First-principles data

compound  case  method  remark  result
clean InAs(110) slab  surface In atom (bonded to 3 As, and to Cl of the adsorbate; 0.3 Å below the adsorbate-free surface's top heavy atom) beside the adsorbed product of the step HfCl4 → HfCl3* + Cl*, coverage 0.64 per nm²  r2SCAN ΔSCF on r2SCAN+rVV10 geometries  its lab check passed, but had no case like this; its calibration, in a metal, may not carry over; the product may have lower forms  core-level In 3d5/2 binding energy (from the vacuum level of the adsorbate-free surface, calibrated to one measured line) 449.12 eV
amorphous In-Ga-Zn oxide (In:Ga:Zn = 10:1:1)  O atom (bonded to 3 In at 2.08 to 2.10 Å), defect-free, quenched sample 7  LAK on r2SCAN geometries  such values missed their lab check; a learned potential made the glass  quadrupole coupling C_Q of ¹⁷O 3.99 MHz